Calculated properties

- MoSeTe (R3m): PET-OMat-S+D3(BJ) (machine-learned potential) (remark: without LO-TO splitting) highest optical phonon frequency at Γ 321 cm-1
- CdZnTe2 (Cm), +3% biaxial strain parallel to (001): bond-order (force field) energy relative to the unstrained structure 11.49 meV atom⁻¹, avg. in-plane stress (+ = tension) 1.992 GPa
- Pd4GeSi (C2/m): MACE-MPA-0 (machine-learned potential) (remark: without LO-TO splitting) highest optical phonon frequency at Γ 296 cm-1
- Ti3AlO6 (R3): SevenNet-l3i5 (machine-learned potential) (remark: without LO-TO splitting) highest optical phonon frequency at Γ 605 cm-1
- LuOF (R-3m): GGA-PBEsol static dielectric constant 13.2
- Co3PtNi4Si4 (Pm): GGA-PBE (remark: doubtful) density of states within about 0.4 eV of the Fermi energy 0.623 states/eV per atom
- Ag5InSn2 (Pmm2), +1.6% biaxial strain parallel to (010): GGA-PBE lattice parameter a 4.951 Å, b-axis length 6.255 Å, unit-cell edge length c 5.399 Å, crystal density 8.854 g/cm³, average nearest-neighbour interatomic distance 3.006 Å, shortest In–X distance (X in the first shell) 3.001 Å
- Rb2ZnNiCl6 (P-3m1): DFT-LDA largest atomic spin magnetic moment 1.417 μ_B
- NbNiAl2 (I-4m2), +3% biaxial strain in the (001) plane: GGA-PBEsol density of states within about 0.2 eV of the Fermi energy 0.844 states/eV per atom, energy relative to the unstrained structure 16.01 meV atom⁻¹, avg. in-plane stress (+ = tension) 5.652 GPa
- KNiPS4 (P42/mnm), +3% biaxial strain in the (001) plane: r2SCAN meta-GGA lattice parameter a 8.529 Å, unit-cell edge length c 10.59 Å, crystal density 2.215 g/cm³, average nearest-neighbour interatomic distance 2.258 Å, shortest P–X distance (X in the first shell) 2.045 Å, first-shell P bond distance (max.) 2.051 Å
- beta-Y2Si2O7 (C2/m), ε_[010] = +1.5%, uniaxial: MACE-MPA-0 (machine-learned potential) (remark: without LO-TO splitting) highest optical phonon frequency at Γ 1036 cm-1
- IrPtNi6Si8 (Pm), +2.4% biaxial strain in the (001) plane: GFN1-xTB (tight binding) (remark: doubtful: it relaxed to a cell whose proportions differ from the given one's by over 8%) energy relative to the unstrained structure 6.028 meV atom⁻¹, avg. in-plane stress (+ = tension) 2.802 GPa
- SrCaTi2O6 (P4mm), biaxially strained by +3.6% in the (001) plane, cell otherwise fixed: DFT-LDA CBM effective mass 0.65 m_0
- defect chalcopyrite CdIn2Te4, ε_[001] = +1.6%, uniaxial: r2SCAN meta-GGA CBM effective mass 0.13 m_0 [expt.: unstrained CdIn2Te4 (I-4): electron mass = 0.15 m_e (approximate, nearly independent of composition across the CdIn2Se4-CdIn2Te4 alloys, thermoelectric power)]
- AlGa5N6 (P31m): GGA-PBE volume 11.6 Å³/atom
- In3Na5O4 (Pm): SevenNet-l3i5 (machine-learned potential) (remark: without LO-TO splitting) highest optical phonon frequency at Γ 449 cm-1
- PbSi2N4 (Cc): GFN1-xTB (tight binding) wavenumber of the lowest-lying optical phonon at the Brillouin zone centre (negative if imaginary) 79.64 cm-1
- zinc-blende ZnS (F-43m), -2.4% uniaxial strain along [110]: GGA-PBE crystal density 4.039 g/cm³, average nearest-neighbour interatomic distance 2.348 Å, shortest Zn–X distance (X in the first shell) 2.348 Å, first-shell Zn bond distance (max.) 2.358 Å, average lateral strain 0.668 % [expt.: unstrained ZnS (zinc blende, F-43m): density = 4.1 g/cm³ (average for mineral)]
- ScGaN2 (R-3m), ε_[0001] = +0.75%, uniaxial: GGA-PBE lattice parameter a 3.138 Å, unit-cell edge length c 15.06 Å, crystal density 5.534 g/cm³, average nearest-neighbour interatomic distance 2.192 Å, shortest N–X distance (X in the first shell) 2.179 Å, first-shell N bond distance (max.) 2.230 Å
- TiVW2N2 (C2221): r2SCAN meta-GGA first-shell W bond distance (max.) 2.137 Å
- Cd4Mg2S5Te (P3m1): GGA-PBE crystal density 4.077 g/cm³, average nearest-neighbour interatomic distance 2.541 Å, lattice parameter a 4.225 Å, unit-cell edge length c 20.71 Å, average Mg-site bond length (4 nearest neighbors) 2.585 Å
- Ga5ScN6 (Cm): vdW-DF-C09 CBM effective mass 0.20 m_0
- MnFe2Ni9 (P-3m1): r2SCAN meta-GGA density of states within about 0.4 eV of the Fermi energy 0.532 states/eV per atom, spin polarization near the Fermi level -44.24 %, largest atomic spin magnetic moment 3.593 μ_B
- CuAsPCl (P3m1): PBE+D3(BJ) (remark: without LO-TO splitting) highest optical phonon frequency at Γ 362 cm-1